[a mean-field microkinetic model on r2SCAN+rVV10//rev-vdW-DF2 (worse than guessing on published processes)] thermal ALD of MoSi2 by sequential MoCl5 and then SiH2I2 exposures on Mo/Si-terminated tetragonal-phase MoSi2(110), doses: 10 Pa for 2 s then 100 Pa for 10 s, with 5 s purges (remark: this model missed its lab check; some by-products' volatility is assumed; no growth of MoSi2; that may be false, as this functional puts deposition too far uphill; the amount may depend on the film's assumed reach): net Mo loading per cycle at T = 400 °C = 0.0051 atoms/nm², net Si loading per cycle at T = 400 °C = 0.010 atoms/nm²